- monoclinic WMo3N4 [#10]: PET-MAD-S 1.6 (machine-learned potential) (remark: without LO-TO splitting) highest optical phonon frequency at Γ 593 cm-1
- orthorhombic HfSnO4 [#65]: DFT-LDA (remark: without LO-TO splitting) highest optical phonon frequency at Γ 781 cm-1
- orthorhombic ZrTi2VSi4 [#25]: PET-OMAD-S (machine-learned potential) (remark: without LO-TO splitting) highest optical phonon frequency at Γ 418 cm-1
- hexagonal TaC [#194]: DFT (PBEsol) (remark: without LO-TO splitting) highest optical phonon frequency at Γ 713 cm-1
- trigonal TiMoN2 [#164]: DFT-LDA (remark: without LO-TO splitting) highest optical phonon frequency at Γ 638 cm-1
- monoclinic Sc2GeSnO7 [#8]: MACE-MPA-0 (machine-learned potential) (remark: without LO-TO splitting) highest optical phonon frequency at Γ 879 cm-1
- cubic perovskite CsCdF3, ε_[110] = +2%, uniaxial: r2SCAN meta-GGA (remark: without LO-TO splitting) highest optical phonon frequency at Γ 393 cm-1
- PbGeCSi [P3m1]: PET-OMAD-S (machine-learned potential) (remark: without LO-TO splitting) highest optical phonon frequency at Γ 733 cm-1
- rhombohedral KRbPt2O3 [#166]: CHGNet 0.3.0 (machine-learned potential) (remark: without LO-TO splitting) highest optical phonon frequency at Γ 705 cm-1
- Ru, -1.6% biaxial strain parallel to (10-10): PW91 (remark: without LO-TO splitting) highest optical phonon frequency at Γ 282 cm-1
- trigonal Pb3Se2Te [#164], under biaxial strain of +1.5% in the (0001) plane, other dimensions fixed: MACE-MPA-0 (machine-learned potential) (remark: without LO-TO splitting) highest optical phonon frequency at Γ 162 cm-1
- trigonal Zn4SSeTe2 [#156]: Stillinger-Weber (force field) (remark: without LO-TO splitting) highest optical phonon frequency at Γ 414 cm-1
- tetragonal Zr4CP4 [#139], +0.75% biaxial strain parallel to (001): SevenNet-0 (machine-learned potential) (remark: without LO-TO splitting) highest optical phonon frequency at Γ 365 cm-1
- trigonal CdZnTe2 [#156], +3% biaxial strain parallel to (0001): DFT (PBEsol) (remark: without LO-TO splitting) highest optical phonon frequency at Γ 172 cm-1
- matlockite PbFCl: r2SCAN meta-GGA (remark: without LO-TO splitting) highest optical phonon frequency at Γ 293 cm-1
- NiSi2 [Fm-3m], -1% uniaxial strain along [111]: PET-OMAD-S (machine-learned potential) (remark: without LO-TO splitting) highest optical phonon frequency at Γ 326 cm-1